Simulation summary

At the rev-vdW-DF2 level, Ir(CF3C(O)CC(CF3)O)(CO)2 adsorbed on Ir(100) shows a shortest bond from adsorbate Ir to surface Ir of 2.68 Å, a nearest surface Ir distance from adsorbate O of 2.07 Å, a nearest surface Ir distance from adsorbate C of 2.05 Å, a d$_{max}$(Ir-C) within the adsorbate of 2.21 Å, a d$_{max}$(C-O) within the adsorbate of 1.42 Å and a r$_{max}$(C–C), adsorbate-internal bonds of 1.55 Å.